When RuZn₄Cd₂ in I4/mmm, No. 139 is calculated with PBEsol, the density of states N(E) averaged over approximately EF ± 0.4 eV is 0.369 states/eV per atom, the Hill-averaged shear modulus GH is 47.89 GPa, the Hill-averaged Young's modulus is 125.2 GPa, the highest Γ-point phonon frequency of the simulation cell is 239.2 cm^-1, the enthalpy of mixing ΔH_mix from the Fm3̄m end members RuZn₆ and RuCd₆ is 62.25 meV/atom and the Poisson's ratio (Voigt–Reuss–Hill average) is 0.307. We ran PBEsol on the (101) face of CoNi₅ in P4/mmm, No. 123 (slab thickness = 4.8 Å) and found that its total magnetic moment per atom is 0.92 μB/atom. When a neutral Al antisite on the Ag site (site 1 of 3) in LaAg₆Al₆ in C2/m, No. 12 (relative to the pure elements, supercell of 26 atoms) is calculated with r2SCAN, the formation enthalpy is 0.10 eV. We ran LDA on the (101) surface of Ti4GeSi in P4/mcc (7.7 Å film) and found that its density of states N(E) averaged over approximately EF ± 0.2 eV is 0.987 states/eV per atom. When AlGa3Te2Se2 in P1 is calculated with HSE06+D3, the computed energy band gap is 1.40 eV. When Ti6Rh7Al16 in Fm-3m is calculated with PET-OMat-S (machine-learned potential), the enthalpy of formation is -0.74 eV per atom. We ran HSE06 on a La substitutional on Ba (site 2 of 3) in Ba₅Ga in P4/mmm, No. 123 (site fraction 1/20) and found that its density of states N(E) averaged over approximately EF ± 0.4 eV is 1.159 states/eV per atom. When ZnIn2GeN4 in I-42m is calculated with r2SCAN, the computed maximum gap around the Fermi energy is 0.774 eV and the computed highest occupied to lowest unoccupied eigenvalue gap is 0.774 eV. We ran TASK on the (100) face of Sr₂HgAsSb in Cmc2₁, No. 36 (slab thickness = 6.9 Å) and found that its ionization potential is 3.80 eV. We ran r2SCAN on Bi substituting for Rh in VRh3 in Pm-3m (1 in 24) and found that its lattice parameter along the a axis is 3.804 Å, its doped-site bond distance d_avg, averaged over the 12 nearest neighbours is 2.794 Å and its change in average atomic volume is 2.378 %. We ran SevenNet-l3i5+D3(BJ) (machine-learned potential) on YSc₄Al₃N₈ in R3m, No. 160 and found that its incompressibility is 211 GPa. When a Cl substitutional on F (site 2 of 3) in Ba₂F₅ in Ibam, No. 72 (doped with 5% chlorine) is calculated with mBEEF, the density of states N(E) averaged over approximately EF ± 0.4 eV is 0.612 states/eV per atom. We ran SG4 on the (010) face of BaSn₂Te₃ in P1̄, No. 2 (slab thickness = 14.0 Å) (remark: doubtful: it includes the strain energy of another functional's geometry) and found that its surface formation energy is 0.27 J/m2. We ran PBEsol on Cs₂TeO₂F₄ in C2/m, No. 12 and found that its cell volume per atom is 19.3 Å^3/atom. We ran PBEsol on In5GeSe2S2 in C2/m and found that its cell volume per atom is 22.8 Å^3/atom. We ran HSE06 on the (010) face of Y₃GeTe₂ in C2/m, No. 12 (slab thickness = 6.3 Å) and found that its density of states N(E) averaged over approximately EF ± 0.2 eV is 0.343 states/eV per atom.